compound; space group; theory; remark; result
monoclinic Cr₂TaWO₈; No. 3; DFT (PBEsol); -; "maximum on-site magnetic moment 2.40 μ_B; magnetic polarization J 0.00 T; magnitude of the spin polarisation of the Fermi-level density of states 0.0 %; energy of the lowest non-ferromagnetic order relative to the ferromagnetic state -6 meV per magnetic atom"
cubic NpPtSb; No. 216; r2SCAN+rVV10; -; "maximum on-site magnetic moment 3.58 μ_B; magnetic polarization J 0.00 T"
trigonal Eu₂Mn₂S₃I₂; No. 164; DFT (PBE); -; "maximum on-site magnetic moment 6.62 μ_B; magnetic polarization J 0.16 T; magnitude of the spin polarisation of the Fermi-level density of states 100 %; energy of the lowest non-ferromagnetic order relative to the ferromagnetic state -34.2 meV per magnetic atom"
orthorhombic KNb₂O₄; No. 25; r2SCAN+rVV10; -; maximum on-site magnetic moment 0.10 μ_B
triclinic FeO(OH)₂; No. 1; r2SCAN+U; -; "maximum on-site magnetic moment 3.87 μ_B; magnetic polarization J 0.00 T; energy of the lowest non-ferromagnetic order relative to the ferromagnetic state -3 meV per magnetic atom"
hexagonal Sr₂HfReO₆; No. 190; r2SCAN meta-GGA; -; "maximum on-site magnetic moment 1.02 μ_B; magnetic polarization J 0.00 T"
monoclinic Li₂Ni₃RuO₈; No. 8; r2SCAN+U; -; "maximum on-site magnetic moment 1.86 μ_B; magnetic polarization J 0.17 T; energy of the lowest non-ferromagnetic order relative to the ferromagnetic state -63 meV per magnetic atom"
tetragonal EuRu₂P₂; No. 139; r2SCAN meta-GGA; -; "maximum on-site magnetic moment 6.79 μ_B; magnetic polarization J 0.92 T; magnitude of the spin polarisation of the Fermi-level density of states 34 %; energy of the lowest non-ferromagnetic order relative to the ferromagnetic state 7 meV per magnetic atom"
orthorhombic Fe₁₀Zn₃Al₃C₂; No. 25; DFT (PBE); -; "maximum on-site magnetic moment 2.33 μ_B; magnetic polarization J 0.79 T; magnitude of the spin polarisation of the Fermi-level density of states 60 %; energy of the lowest non-ferromagnetic order relative to the ferromagnetic state 21 meV per magnetic atom"
UZrO4; P4/mmm; r2SCAN meta-GGA; the magnetic order is undecided; maximum on-site magnetic moment 1.70 μ_B
hexagonal ScIr₃B₂; No. 191; r2SCAN meta-GGA; the magnetic order is undecided; "maximum on-site magnetic moment 0.25 μ_B; magnetic polarization J 0.00 T; magnitude of the spin polarisation of the Fermi-level density of states 0.0 %; energy of the lowest non-ferromagnetic order relative to the ferromagnetic state -1 meV per magnetic atom"
triclinic CuNi(OH)₆; No. 1; r2SCAN+U+rVV10; -; "maximum on-site magnetic moment 0.97 μ_B; magnetic polarization J 0.00 T; energy of the lowest non-ferromagnetic order relative to the ferromagnetic state -73 meV per magnetic atom"
orthorhombic Ni₂PtO₄; No. 65; r2SCAN meta-GGA; -; "maximum on-site magnetic moment 1.61 μ_B; magnetic polarization J 0.00 T; energy of the lowest non-ferromagnetic order relative to the ferromagnetic state -133 meV per magnetic atom"
orthorhombic MgAlCrO₄; No. 74; r2SCAN meta-GGA; -; "maximum on-site magnetic moment 2.41 μ_B; magnetic polarization J 0.00 T; energy of the lowest non-ferromagnetic order relative to the ferromagnetic state -23 meV per magnetic atom"
tetragonal CoPtI₄; No. 132; r2SCAN+U+rVV10; -; "maximum on-site magnetic moment 2.56 μ_B; magnetic polarization J 0.00 T; energy of the lowest non-ferromagnetic order relative to the ferromagnetic state -2.3 meV per magnetic atom"
tetragonal AgV₂O₂F₅; No. 139; r2SCAN+rVV10; -; "maximum on-site magnetic moment 0.72 μ_B; magnetic polarization J 0.00 T; energy of the lowest non-ferromagnetic order relative to the ferromagnetic state -19 meV per magnetic atom"
tetragonal CuMnS₂; No. 122; r2SCAN meta-GGA; -; "maximum on-site magnetic moment 3.89 μ_B; magnetic polarization J 0.62 T; magnitude of the spin polarisation of the Fermi-level density of states 100 %; energy of the lowest non-ferromagnetic order relative to the ferromagnetic state 74 meV per magnetic atom"
LiMnCrSe2; P-4m2; r2SCAN meta-GGA; -; "maximum on-site magnetic moment 4.03 μ_B; magnetic polarization J 0.00 T"
KGeOsO5; C2/c; r2SCAN meta-GGA; -; "maximum on-site magnetic moment 1.35 μ_B; magnetic polarization J 0.33 T"
orthorhombic W₃O₈; No. 65; r2SCAN meta-GGA; -; "maximum on-site magnetic moment 0.41 μ_B; magnetic polarization J 0.00 T; magnitude of the spin polarisation of the Fermi-level density of states 0.0 %; energy of the lowest non-ferromagnetic order relative to the ferromagnetic state -1 meV per magnetic atom"
monoclinic FeNiSb₄; No. 10; r2SCAN meta-GGA; -; "maximum on-site magnetic moment 1.47 μ_B; magnetic polarization J 0.00 T; magnitude of the spin polarisation of the Fermi-level density of states 0.0 %; energy of the lowest non-ferromagnetic order relative to the ferromagnetic state -14 meV per magnetic atom"
monoclinic Li₂V₃O₇; No. 12; r2SCAN+U; -; "maximum on-site magnetic moment 0.83 μ_B; magnetic polarization J 0.00 T; energy of the lowest non-ferromagnetic order relative to the ferromagnetic state -33 meV per magnetic atom"
cubic Cr₃Sb₄O₆F₆; No. 197; DFT (PBE); -; "maximum on-site magnetic moment 2.94 μ_B; magnetic polarization J 0.46 T; magnitude of the spin polarisation of the Fermi-level density of states 48 %; energy of the lowest non-ferromagnetic order relative to the ferromagnetic state 59 meV per magnetic atom"
tetragonal Cr₂PtGe; No. 123; DFT (PBE); -; "maximum on-site magnetic moment 2.73 μ_B; magnetic polarization J 0.00 T; magnitude of the spin polarisation of the Fermi-level density of states 0.0 %; energy of the lowest non-ferromagnetic order relative to the ferromagnetic state -340 meV per magnetic atom"